{"formula": "Zr4In5Ga2", "sg": "P2/m", "xc": "r2SCAN", "ε_1 at 633 nm": 6.3, "imaginary part of the relative permittivity at 633 nm": 24}
{"formula": "ScAl2Si", "sg": "I4/mmm", "xc": "r2SCAN", "bulk resistivity times mean free path along the axis where the product is largest [×10⁻¹⁶ Ω m²]": 14.2}
{"formula": "K3Zn2MnF9", "sg": "P4/mmm, No. 123", "xc": "r2SCAN+U", "electron effective mass for density of states calculations [m_e]": 0.54, "N_c at room temperature [cm^-3]": 1e+19, "E(next same-spin CB) − E(lowest CB) [eV]": 1.07, "valence-band hole effective mass [m_e]": 5.4, "hole density-of-states effective mass [m_e]": 7.9, "valence band effective density of states N_v at room temperature [cm^-3]": 5.6e+20}
{"formula": "RbLaPuBr6", "sg": "P-31c", "xc": "r2SCAN+U", "site-projected magnetic moment of La [μ_B]": 0.06, "site-projected magnetic moment of Pu [μ_B]": 5.53}
{"formula": "C10H11ClN2OS", "sg": "P-1, No. 2", "xc": "r2SCAN+rVV10", "nearest-neighbour H–N distance [Å]": 1.02, "nearest-neighbour C–H distance [Å]": 1.08, "nearest-neighbour C–O distance [Å]": 1.23, "nearest-neighbour C–N distance [Å]": 1.33, "d_NN(C–C) [Å]": 1.39, "nearest-neighbour C–S distance [Å]": 1.68}
{"formula": "Y2MgSnC", "sg": "P4/mmm, No. 123", "xc": "r2SCAN", "reflectance dip wavelength [nm]": 460, "R at the reflectance dip [%]": 43}
{"formula": "VO2F", "sg": "Pnma", "xc": "r2SCAN+rVV10", "hole effective mass along the c axis [m_e]": 1.2, "hole effective mass along the b axis [m_e]": 3.5}
{"formula": "ZnNiO2", "sg": "R-3m", "xc": "r2SCAN+U", "mean Bader effective charge Q_B of Zn [e]": 1.35, "mean Bader effective charge Q_B of Ni [e]": 1.29, "mean Bader effective charge Q_B of O [e]": -1.32}
{"formula": "AgPb2PaS5", "sg": "Cmc2_1, No. 36", "xc": "r2SCAN+rVV10", "hole effective mass along the a axis [m_e]": 1.1, "hole effective mass along the c axis [m_e]": 1.3, "hole effective mass along the b axis [m_e]": 10}
{"formula": "MnNi2Cu", "sg": "I-4m2, No. 119", "xc": "r2SCAN", "Mn 3d partial density of states at the Fermi level per eV per Mn atom": 0.35, "Ni 3d partial density of states at the Fermi level per eV per Ni atom": 1.19, "Cu 3d partial density of states at the Fermi level per eV per Cu atom": 0.15}
{"formula": "Fe12NiGe3", "sg": "Pm-3m", "xc": "r2SCAN", "ε″ (interband, 0.5 eV)": 68, "ε″ (interband, 0.75 eV)": 30, "ε″ (interband, 1 eV)": 25, "ε″ (interband, 1.25 eV)": 20, "ε″ (interband, 1.5 eV)": 20, "ε″ (interband, 2 eV)": 23}
{"formula": "ZrPdZn", "sg": "Immm, No. 71", "xc": "r2SCAN", "plasma energy [eV]": 4.57, "root mean square (RMS) electron velocity on the Fermi surface [×10⁵ m/s]": 4.86, "bulk resistivity × electron mean free path [×10⁻¹⁶ Ω m²]": 12.1, "lowest plasma frequency ω_p [eV]": 3.94, "highest plasma frequency ω_p in any direction [eV]": 5.23, "resistivity–mean free path product along the best axis [×10⁻¹⁶ Ω m²]": 9.45}
{"formula": "BaMg11Al", "sg": "C2/m, No. 12", "xc": "r2SCAN", "stiffness coefficient c46 [GPa]": -0.5}
{"formula": "Ba4BiS2", "sg": "Cmcm", "xc": "r2SCAN+rVV10", "magnetic moment per atom [μB per atom]": 0.14}
{"formula": "KUVCl6", "sg": "P-31c, No. 163", "xc": "r2SCAN+U+rVV10", "nearest-neighbour V–Cl distance [Å]": 2.51, "nearest-neighbour U–Cl distance [Å]": 2.76, "nearest-neighbour K–Cl distance [Å]": 3.07}
{"formula": "Zn3Al4Cr2O12", "sg": "C2/m, No. 12", "xc": "r2SCAN+U", "bulk modulus B [GPa]": 207}